DFT results

| crystal | functional | remark | d(Si_ads–Zr_surf), shortest [Å] | d(H_ads–Zr_surf), shortest [Å] | longest intra-adsorbate Si-H bond length [Å] | Si–Si bond distance in the adsorbate [Å] |
|---|---|---|---|---|---|---|
| Si3H8 adsorbed on Si-terminated ZrSi2(021) (axes c < a < b) | rev-vdW-DF2 | a pose with a barely broken bond is lower; some starts fell apart, so it may be short-lived | 3.36 | 2.10 | 1.53 | 2.35 |